- AlNi2Mg (space group Fm-3m, cubic): GGA-PBEsol (remark: doubtful: two programs disagree under PBEsol) λe-ph 0.209
- PtCuMoTa (space group Pmmm, orthorhombic), fixed TaMoIrPt cell: r2SCAN meta-GGA λe-ph 0.596, electron mean free path (EMFP) at room temperature 4.632 nm
- ScTiW4 (space group F-43m): r2SCAN meta-GGA λe-ph 0.205, electron mean free path (EMFP) at room temperature 9.634 nm
- WP2 (space group C2/m): r2SCAN meta-GGA λe-ph 0.370, electron mean free path (EMFP) at room temperature 5.625 nm